Hf3N8ScZr4 [R-3m] was studied in r2SCAN, where its electrons per atom (filled shells, Sc 3d) equals 1.6, its band centre from the Fermi level (filled shells, Sc 3d) equals -4.30 eV, its electrons per atom (filled shells, Hf 5d) equals 2.3, its band centre from the Fermi level (filled shells, Hf 5d) equals -4.88 eV, its electrons per atom (filled shells, Zr 4d) equals 2.5 and its band centre from the Fermi level (filled shells, Zr 4d) equals -4.15 eV.
YVF5 [C2/c] was studied in r2SCAN+U, where its electrons per atom (filled shells, Y 4d) equals 0.9, its band centre from the valence band top (filled shells, Y 4d) equals -7.03 eV, its electrons per atom (filled shells, V 3d) equals 3.4, its band centre from the valence band top (filled shells, V 3d) equals -0.78 eV, its electrons per atom (filled shells, F 2p) equals 5.6 and its band centre from the valence band top (filled shells, F 2p) equals -6.43 eV.
Within r2SCAN, ordered Cs0.5Rb0.5CuF4 [I-4] is found to have an electrons per atom (filled shells, Cs 5p) of 6.0, a band centre from the valence band top (filled shells, Cs 5p) of -4.45 eV, an electrons per atom (filled shells, Rb 4p) of 6.0, a band centre from the valence band top (filled shells, Rb 4p) of -7.11 eV, an electrons per atom (filled shells, Cu 3d) of 8.8 and a band centre from the valence band top (filled shells, Cu 3d) of -2.05 eV.
Bi3Br2LiO4 [Amm2] was studied in r2SCAN, where its electrons per atom (filled shells, Bi 6s) equals 1.7, its band centre from the valence band top (filled shells, Bi 6s) equals -8.30 eV, its electrons per atom (filled shells, Bi 6p) equals 1.4, its band centre from the valence band top (filled shells, Bi 6p) equals -3.30 eV, its electrons per atom (filled shells, O 2p) equals 5.0 and its band centre from the valence band top (filled shells, O 2p) equals -2.47 eV.
Fe3PdPt6 [P21/m] was studied in r2SCAN, where its electrons per atom (filled shells, Fe 3d) equals 6.5, its band centre from the Fermi level (filled shells, Fe 3d) equals -3.56 eV, its electrons per atom (filled shells, Pd 4d) equals 9.3, its band centre from the Fermi level (filled shells, Pd 4d) equals -2.68 eV, its electrons per atom (filled shells, Pt 5d) equals 9.0 and its band centre from the Fermi level (filled shells, Pt 5d) equals -3.54 eV.
Within r2SCAN, Ag2Ca8In [Cm] is found to have an electrons per atom (filled shells, Ag 4d) of 9.9, a band centre from the Fermi level (filled shells, Ag 4d) of -4.84 eV, an electrons per atom (filled shells, In 5s) of 1.7, a band centre from the Fermi level (filled shells, In 5s) of -5.28 eV, an electrons per atom (filled shells, In 5p) of 3.9 and a band centre from the Fermi level (filled shells, In 5p) of -1.22 eV.
Within r2SCAN+rVV10, K4Ba2GeSb4 [Cc] is found to have an electrons per atom (filled shells, Ge 4p) of 2.7, an electrons per atom (filled shells, Sb 5s) of 1.7, a band centre from the valence band top (filled shells, Sb 5s) of -8.06 eV, an electrons per atom (filled shells, Sb 5p) of 4.4 and a band centre from the valence band top (filled shells, Sb 5p) of -1.13 eV.
DyGeRh [Pnma] was studied in r2SCAN, where its electrons per atom (filled shells, Dy 5d) equals 2.1, its band centre from the Fermi level (filled shells, Dy 5d) equals -2.59 eV, its electrons per atom (filled shells, Rh 4d) equals 8.3, its band centre from the Fermi level (filled shells, Rh 4d) equals -2.72 eV, its electrons per atom (filled shells, Ge 4s) equals 1.3 and its band centre from the Fermi level (filled shells, Ge 4s) equals -9.22 eV.
Within r2SCAN+rVV10, AlNi5Te2 [I4/mmm] is found to have an electrons per atom (filled shells, Ni 3d) of 8.9, a band centre from the Fermi level (filled shells, Ni 3d) of -2.08 eV, an electrons per atom (filled shells, Al 3p) of 2.5, a band centre from the Fermi level (filled shells, Al 3p) of -4.20 eV, an electrons per atom (filled shells, Te 5s) of 1.9 and a band centre from the Fermi level (filled shells, Te 5s) of -11.93 eV.
As2Pd2Sm [I4/mmm] was studied in r2SCAN, where its electrons per atom (filled shells, Sm 5d) equals 2.1, its band centre from the Fermi level (filled shells, Sm 5d) equals -2.92 eV, its electrons per atom (filled shells, Pd 4d) equals 9.3, its band centre from the Fermi level (filled shells, Pd 4d) equals -3.53 eV, its electrons per atom (filled shells, As 4s) equals 1.6 and its band centre from the Fermi level (filled shells, As 4s) equals -12.14 eV.
AcCe2O8U [Pmmm] was studied in r2SCAN+U, where its electrons per atom (filled shells, O 2p) equals 4.6 and its band centre from the valence band top (filled shells, O 2p) equals -2.98 eV.
RbNa2Si17 [Fd-3m] was studied in r2SCAN, where its electrons per atom (filled shells, Rb 4p) equals 6.0, its band centre from the Fermi level (filled shells, Rb 4p) equals -13.01 eV, its electrons per atom (filled shells, Si 3p) equals 2.9 and its band centre from the Fermi level (filled shells, Si 3p) equals -4.52 eV.
C2CuGaNb4 [P-6m2] was studied in r2SCAN, where its electrons per atom (filled shells, Nb 4d) equals 4.1, its band centre from the Fermi level (filled shells, Nb 4d) equals -3.14 eV, its electrons per atom (filled shells, Cu 3d) equals 9.6, its band centre from the Fermi level (filled shells, Cu 3d) equals -3.13 eV, its electrons per atom (filled shells, Ga 4s) equals 1.1 and its band centre from the Fermi level (filled shells, Ga 4s) equals -6.50 eV.
C4H8Br2CuN2O4 [C2/c] was studied in r2SCAN+rVV10, where its electrons per atom (filled shells, N 2p) equals 2.2, its band centre from the valence band top (filled shells, N 2p) equals -7.37 eV, its electrons per atom (filled shells, H 1s) equals 0.5, its band centre from the valence band top (filled shells, H 1s) equals -7.30 eV, its electrons per atom (filled shells, Cu 3d) equals 9.3 and its band centre from the valence band top (filled shells, Cu 3d) equals -2.03 eV.
Within r2SCAN, GaSc2Te [Cmcm] is found to have an electrons per atom (filled shells, Te 5s) of 1.7, a band centre from the Fermi level (filled shells, Te 5s) of -12.38 eV, an electrons per atom (filled shells, Te 5p) of 4.7 and a band centre from the Fermi level (filled shells, Te 5p) of -4.02 eV.
Ge2Rh2Y3 [Pbcm] was studied in r2SCAN, where its electrons per atom (filled shells, Ge 4p) equals 3.1 and its band centre from the Fermi level (filled shells, Ge 4p) equals -2.91 eV.